Computed values

Compound & Space group & System & Method & Result \\
\hline
hexagonal BaCaAsH & P6$_{3}$mc & - & LAK & heat of formation -1.04 eV per atom \\
BMoO4 & No. 82 & - & DFT-PBEsol & reflectivity at 589 nm 14.60 %; refractive index at 589 nm 2.123; extinction coefficient at 589 nm 0.438; refractive index at 193 nm 1.609; extinction coefficient at 193 nm 1.306 \\
double perovskite Sr$_{2}$AlNbO$_{6}$ & - & [111] axis strained uniaxially by +3.6% & DFT (LDA) & calculated bandgap 2.94 eV \\
InB2N3 & P63/m & - & rVV10 & m$_{e}$* 0.32 mₑ \\